Simulation summary

Calculations on AlGaLa₄Ru₄ (C2) with HSE06 yield a volume of 22.0 Å3/atom.